Simulation summary

According to r²SCAN, a Zn atom (bonded to 4 O; 3.97 Å from the defect) at interstitial H (charge -1; as a hydroxyl; nearest metals Zn at 2.5 Å, Ga at 2.8 Å, In at 2.9 Å, Zn at 3.0 Å and Ga at 3.1 Å) in InGaZnO4 quenched into the amorphous state at 270 K ps⁻¹ (remark: such values missed their lab check; a learned potential made the glass; metals trap two of the electrons, and in HSE06 such forms are almost never as stable as charge +1; includes a lasting rearrangement of the glass) has a C_Q(⁶⁷Zn) of 20.4 MHz and an asymmetry η_Q of the quadrupole coupling tensor of 0.61.